At the r²SCAN+U level, Ni4Mn5O14 (P-1, No. 2) shows a V/N of 9.7 Å^3/atom.